Simulation summary

Mn-doped 3C-SiC (F-43m) with 3.12% of the C sites substituted (1.5×10²¹ cm⁻³), dopants neutral and periodically arranged, cell fixed at undoped r2SCAN, Wyckoff site symmetry m, no SOC | LAK on r2SCAN geometries (remark: not checked against measurements; another form is close in energy, and other methods may prefer it; the valence band edge is ill-defined) | theoretical mean energy of the third-lowest minority-spin impurity band in the gap (above the valence band edge) 1.62 eV | theoretical bottom of the third-lowest minority-spin impurity band in the gap (above the valence band edge) 1.53 eV | theoretical top of the third-lowest minority-spin impurity band in the gap (above the valence band edge) 1.74 eV | filling of the third-lowest minority-spin impurity band in the gap 100 % | share on Mn of the third-lowest minority-spin impurity band in the gap 66 % | share on Mn's neighbors of the third-lowest minority-spin impurity band in the gap 9.0 %